DFT results

Formula	Case	Functional	Remark	Principal ⁴⁷Ti hyperfine value (smallest in size) [MHz]	Principal ⁴⁷Ti hyperfine value (middle in size) [MHz]	Principal ⁴⁷Ti hyperfine value (largest in size) [MHz]	Core-polarization part of the isotropic ⁴⁷Ti hyperfine coupling [MHz]
rutile (titanium dioxide)	Tc atom occupying a Ti lattice site (Tc_Ti), charge +2, spin 1/2, about C2 symmetry, nucleus: Ti with 6 O at 1.93 to 2.07 Å, 3.63 Å from the atom with the most spin, mean of 4 alike	hybrid DFT (HSE06)	hardly checked against measurements for such a metal	-2.45	-2.48	-3.63	0.33